Calculated properties

[PBEsol] Fe3CoB4 in Pm, +2% uniaxial strain along [001], other dimensions held: net spin moment = 0.4 μ_B/atom
[r2SCAN] Cs6Co2O5 in P42/mnm, tetragonal: net spin moment = 0.0 μ_B/atom
[PBE] NiBrI in R3m, rhombohedral: net spin moment = 0.0 μ_B/atom
[r2SCAN] NaVOH3 in P-1, triclinic (remark: not the ground state): net spin moment = 0.2 μ_B/atom